Within r2SCAN, Si on C's site at the C core of the Lomer edge dislocation in SiC (F-43m) (Burgers vector 1/2⟨110⟩, line along ⟨110⟩, glide plane (001), core structure: 5/7 ring, one defect per 12.3 Å of line) (remark: not checked against measurements; the crystal between the cell's cores is strongly sheared) is found to have a bulk defect level (+1/0) above Ev of 0.12 eV.

Within r2SCAN, interstitial copper at the 90° Shockley partial with an aluminum core in AlAs (F-43m, no. 216) (Burgers vector 1/6⟨112⟩, line along ⟨110⟩, glide plane (111), core structure: glide set, with the double-period reconstruction, one defect per 16.1 Å of line) (remark: not checked against measurements) is found to have a bulk defect level (+1/-1) above Ev of 1.80 eV.

Within r2SCAN, O on C's site at the Lomer edge dislocation in C (Fd-3m) (Burgers vector 1/2⟨110⟩, line along ⟨110⟩, glide plane (001), core structure: 5/7 ring, one defect per 10.1 Å of line) (remark: not checked against measurements; the crystal between the cell's cores is strongly sheared) is found to have a Fermi level above the bulk VBM at which the defect at the core changes between charge states +1 and 0 of 0.40 eV, a Fermi level above the bulk VBM at which the defect at the core changes between charge states 0 and -1 of 2.70 eV, a Fermi level above the bulk VBM at which the defect at the core changes between charge states -1 and -2 of 3.40 eV, a bulk defect level (+1/0) above Ev of 1.48 eV and a bulk defect level (0/-1) above Ev of 3.55 eV.

Within r2SCAN, interstitial Ca at the Frank partial of interstitial type in Si (Fd-3m) (Burgers vector 1/3⟨111⟩, line along ⟨110⟩, fault plane (111), core structure: 5/7 ring, with every atom fourfold, one defect per 15.4 Å of line) (remark: not checked against measurements) is found to have a Fermi level above the bulk VBM at which the defect at the core changes between charge states +2 and +1 of 0.29 eV and a bulk defect level (+2/+1) above Ev of 0.57 eV.

Within r2SCAN, Ga-site Si at the As core of the vacancy-type Frank partial dislocation in GaAs (F-43m, no. 216) (Burgers vector 1/3⟨111⟩, line along ⟨110⟩, fault plane (111), lowest core structure found, one defect per 16.0 Å of line) (remark: not checked against measurements; includes the potential of a charged line, which depends on the cell) is found to have a Fermi level above the bulk VBM at which the defect at the core changes between charge states +1 and -1 of 0.63 eV.

Nickel replacing germanium at the Shockley partial of 90° character in Ge (Fd-3m, no. 227) (Burgers vector 1/6⟨112⟩, line along ⟨110⟩, glide plane (111), core structure: glide set, with the single-period reconstruction, one defect per 16.1 Å of line) was studied in r2SCAN (remark: not checked against measurements), where its Fermi level above the bulk VBM at which the defect at the core changes between charge states 0 and -1 equals 0.13 eV and its bulk defect level (0/-1) above Ev equals 0.09 eV.

Na on Zn's site at the Se core of the 30° Shockley partial in ZnSe (F-43m) (Burgers vector 1/6⟨112⟩, line along ⟨110⟩, glide plane (111), lowest core structure found, one defect per 16.0 Å of line) was studied in HSE06 on r2SCAN geometries (remark: not checked against measurements; includes the potential of a charged line, which depends on the cell), where its Fermi level above the bulk VBM at which the defect at the core changes between charge states +1 and -1 equals 1.53 eV.

Au_Al at the Sb core of the 90° Shockley partial dislocation in AlSb (F-43m, no. 216) (Burgers vector 1/6⟨112⟩, line along ⟨110⟩, glide plane (111), core structure: glide set, with the double-period reconstruction, one defect per 17.5 Å of line) was studied in r2SCAN (remark: not checked against measurements), where its bulk defect level (+1/0) above Ev equals 0.03 eV, its bulk defect level (0/-1) above Ev equals 0.32 eV and its bulk defect level (-1/-2) above Ev equals 0.65 eV.

Na substituting for Zn at an undissociated screw dislocation in ZnTe (F-43m, no. 216) (Burgers vector 1/2⟨110⟩, line along ⟨110⟩, lowest core structure found, one defect per 17.3 Å of line) was studied in r2SCAN (remark: not checked against measurements), where its Fermi level above the bulk VBM at which the defect at the core changes between charge states +1 and -1 equals 0.28 eV.

Within r2SCAN, Zn on Ga's site at the threading edge (a-type) dislocation in GaN (P63mc) (Burgers vector 1/3⟨11-20⟩, line along [0001], glide plane (1-100), core structure: 5/7 ring, one defect per 10.4 Å of line) (remark: not checked against measurements) is found to have a Fermi level above the bulk VBM at which the defect at the core changes between charge states +1 and -1 of 1.48 eV and a bulk defect level (0/-1) above Ev of 0.17 eV.

Fe_B at the As core of the 30° Shockley partial dislocation in BAs (F-43m, no. 216) (Burgers vector 1/6⟨112⟩, line along ⟨110⟩, glide plane (111), core structure: glide set, with its core atoms paired along the line, one defect per 13.5 Å of line) was studied in r2SCAN (remark: not checked against measurements; includes the potential of a charged line, which depends on the cell), where its Fermi level above the bulk VBM at which the defect at the core changes between charge states 0 and -1 equals 0.18 eV and its Fermi level above the bulk VBM at which the defect at the core changes between charge states -1 and -2 equals 0.61 eV.

Ga-site Be in the core of the 90° Ga-core Shockley partial in GaSb (F-43m, no. 216) (Burgers vector 1/6⟨112⟩, line along ⟨110⟩, glide plane (111), core structure: glide set, with the double-period reconstruction, one defect per 17.3 Å of line) was studied in HSE06 on r2SCAN geometries (remark: not checked against measurements; includes the potential of a charged line, which depends on the cell; an electronic state is unsure), where its Fermi level above the bulk VBM at which the defect at the core changes between charge states +1 and -1 equals 0.34 eV.